Simulation summary

Compound  Symmetry  Case  Theory  Remark  Result  experiment
BaLaFe2O5  P4/mmm  FM ordering  GGA-PBEsol  -  net magnetic moment 0.79 μB/atom  -
LiS8  Cm  at a pressure of 1.5 GPa  r²SCAN  -  lattice constant a 10.12 Å; lattice constant b 7.562 Å; lattice constant c 6.126 Å; density 2.343 g/cm³; mean distance to the nearest neighbour 1.957 Å; shortest distance from S to its first shell of neighbours 1.875 Å  -
Sc4BSb2  I4/mmm  -2% biaxial strain in the (100) plane  GGA-PBEsol  -  theoretical band gap 0.00 eV  -
Cs2CrClBr5  I4mm  -2.4% biaxial strain in the (001) plane  r²SCAN  -  strain normal to the (001) plane 2.375 %  -
TaTi6  I4/mmm  -  PET-MAD-S 1.6 (machine-learned potential)  -  volume 17.4 Å³/atom  -
Fe4P5O13  P-1  -  mBEEF  not the ground state; doubtful: it includes the strain energy of another functional's geometry  formation energy -1.73 eV/atom  -
Zr3Al4  Immm  -  SOGGA11  -  density of states within about 0.2 eV of the Fermi level 0.429 states/eV per atom  -
Ni4Cu3Zn  I4/mmm  -1.6% biaxial strain in the (100) plane  GGA-PBEsol  -  volume 10.8 Å³/atom  -
WMo3Se8  P-6m2  (0001) biaxial strain, ε = -3%  evGW0@r2SCAN  -  theoretical smallest direct gap 2.164 eV  -
InAl2P3  Imm2  -  WC  -  theoretical smallest direct gap 1.537 eV  -
A15 V3Pd  -  sheared by +3.38% between the [001] and [110] axes  r²SCAN  -  density of states within about 0.2 eV of the Fermi level 1.492 states/eV per atom; energy relative to the unstrained cell 3.297 meV/atom; shear stress 2.339 GPa  -
BaMgAgGa  R3m  uniaxially strained by +2.4% along [0001]  r²SCAN  -  lattice constant a 4.716 Å; lattice constant c 18.00 Å; density 4.874 g/cm³; mean distance to the nearest neighbour 2.912 Å; shortest distance from Ag to its first shell of neighbours 2.748 Å; longest distance from Ag to its first shell of neighbours 2.876 Å  -
Ga6AlAsSb6  R3m  -1% biaxial strain in the (0001) plane  PET-OMAD-S (machine-learned potential)  -  volume 27.4 Å³/atom  -
RhCu3Al6  P3m1  -  GGA-PBEsol  -  formation energy -0.41 eV/atom  -
stannite-type copper cadmium tin sulfide  -  uniaxially strained by +1% along [110]  SOGGA  -  theoretical band gap 0.00 eV  unstrained Cu2CdSnS4 (I-42m): band gap = 1.41 eV
V3CdN2  P63/mmc  -  HSE  doubtful: it includes the strain energy of another functional's geometry  formation energy -0.77 eV/atom  -